DFT results

Calculations on a surface Ir atom (bonded to H and 9 Ir, and to N of the adsorbate; 0.1 Å above the adsorbate-free surface's top heavy atom) beside the adsorbed product of the step NMe2* → MeN=CH2* + H* (earlier: NMe2 is adsorbed alone) on bare Ir(111) (coverage 0.98 per nm²) with r2SCAN on r2SCAN+rVV10 geometries (remark: the product may have lower forms) yield a ground-state Bader charge of Ir of 0.17 e and an Ir Bader charge (core-hole state, incl. hole charge) of 0.01 e.